unimolecular decomposition of GeClBr2(g) to GeBr2(g) and Cl(g); PBE0-D3(BJ)//ωB97X-D3(BJ) (remark: not checked against measurements); energy required to break the bond at T = 0 K: 2.13 eV
dissociative electron attachment to gas-phase GeFI yielding I⁻ and GeF; B2GP-PLYP-D3(BJ)//ωB97X-D3(BJ) (remark: not checked against measurements); thermochemical threshold E_th(0 K): -0.01 eV
3R-CNb2S2, at the r2SCAN equilibrium geometry; r2SCAN+SOC + Boltzmann transport with a constant mean free path (remark: the same calculation in r2SCAN missed its lab check; without dispersion, so weakly bound layers or chains may lie too far apart; the mean Hall coefficient's sign depends on the scattering that is assumed; so anisotropic that a polycrystal's value can lie far from the mean); normal Hall coefficient at 295 K (low field along a, negative for n-type conduction): 1.72 ×10⁻¹⁰ m³/C; ordinary weak-field Hall coefficient at 295 K with the field along the c axis (negative for electron-like carriers): -6.32 ×10⁻¹⁰ m³/C; ordinary Hall coefficient R_0 in the weak-field limit at 295 K, averaged over directions (negative for electron-like carriers): -0.959 ×10⁻¹⁰ m³/C
Si3Ge (P-4m2) with Ga on 4.17% of the Si sites (1.5×10²¹ cm⁻³), ordered alloy, periodic array of neutral dopants, site beside 2 Si and 2 Ge, at the undoped r2SCAN lattice, site symmetry mm2, no spin-orbit coupling; HSE06 on r2SCAN geometries (remark: not checked against measurements; another form is close in energy, and other methods may prefer it); free-hole density normalized to the dopant density (p/N_dop): 1
interstitial H2 in a-InGaZnO4, mean of void-adjacent sites; HSE06 + transition-state theory with r2SCAN prefactors (remark: a learned potential made the glass; not checked against measurements); log10 hop frequency per second over the lowest barrier taking H2 to one H bonded to a metal plus a hydroxyl, charge 0, 100 °C: 6.2; log10 hop frequency per second over the lowest barrier taking H2 to one H bonded to a metal plus a hydroxyl, charge 0, 250 °C: 7.8; log10 hop frequency per second over the lowest barrier taking H2 to one H bonded to a metal plus a hydroxyl, charge 0, 400 °C: 8.7
α-PbO2 form of TiO2 co-doped on the Ti sublattice with 1 Ca and 2 Ta per 16 formula units, lowest-energy configuration found, zero stress, space group C2; r2SCAN+rVV10 (remark: not checked against measurements; the α-PbO2-type cell's phonons weren't tested); ⟨Ca–X⟩ bond length: 2.229 Å; Ca effective coordination number: 5.8; ⟨Ti–X⟩ bond length: 1.936 Å; Ti effective coordination number: 5.4; ⟨Ta–X⟩ bond length: 1.981 Å; Ta effective coordination number: 5.6
amorphous 3:1:1 indium-gallium-zinc oxide, In atom (bonded to 6 O; 3.69 Å from the defect) at an O vacancy holding two H (charge 0; as two H on metals; the missing O was bonded to 2 In and 2 Zn; nearest metals Zn at 1.9 Å, In at 2.2 Å, Zn at 2.5 Å, In at 2.5 Å and Zn at 3.0 Å); LAK on r2SCAN geometries (remark: such values missed their lab check, which had only other elements; a learned potential made the glass); C_Q(¹¹⁵In): -129 MHz
gaseous WCl4Br⁺, singlet, cation of: bromotetrachlorotungsten; ωB97X-D3(BJ); net atomic charge of tungsten in the Hirshfeld scheme: 0.63 e; Hirshfeld q_min(Cl): 0.03 e; most positive Hirshfeld charge on a single Cl atom: 0.07 e; net atomic charge of bromine in the Hirshfeld scheme: 0.17 e
Si2Cl6 on TiN(111) terminated by a complete O layer in the following N positions, with H on one third of the O, adsorbed as the whole molecule, 1.08 per square nanometre; r2SCAN+rVV10 (remark: an idealized termination); surface deformation energy: 0.00 eV; adsorbate strain energy (distortion/interaction analysis): 0.08 eV; E_int between the deformed adsorbate and surface: -0.78 eV; E_c^nl contribution to E_ads: -0.55 eV
bare (10-10) surface of wurtzite ZnO, etch step CH2F2(g) → CH2F (on 1 O and 1 Zn) + F (on 1 Zn) (CH2F2 breaking its C-F bond), periodic slab with a lateral area of 1.34 nm²; HSE06-D3(BJ)//r2SCAN+rVV10 (remark: not checked against measurements); adsorption energy ΔE_ads of the unreacted species (more negative = more strongly bound): -0.56 eV; reaction energy from separated reactants to product: -1.48 eV
amorphous In-Ga-Zn oxide (In:Ga:Zn = 3:1:2), Zn atom (bonded to 4 O at 1.86 to 2.05 Å), defect-free, quenched sample 3; LAK on r2SCAN geometries (remark: such values missed their lab check; a learned potential made the glass); C_Q(⁶⁷Zn): -26.6 MHz
the aqueous equilibrium [Ru(H2O)6]³⁺ + NO3⁻ ⇌ [Ru(NO3)(H2O)5]²⁺ + H2O, ligand, in any protonation state: nitrate; PBE0-D3(BJ)/SMD//B3LYP-D4 with 12 explicit outer waters (remark: the same calculation in ωB97M-V/SMD missed its lab check; the method's mean absolute error on like measurements is 2.2 log units); base-10 logarithm of the binding constant K at 25 °C: 2.3